Simulation summary

According to DFT (r2SCAN), the Ti-decorated Σ9 (221)[1-10] symmetric tilt grain boundary in fcc Rh (solute in place of Rh, solute density per area 1.15 nm⁻²) has a closest Ti-Rh approach of 2.62 angstrom, a Ti solute Bader net charge of 1.56 e and a GB expansion along the plane normal, referenced to the clean GB of 0.01 angstrom.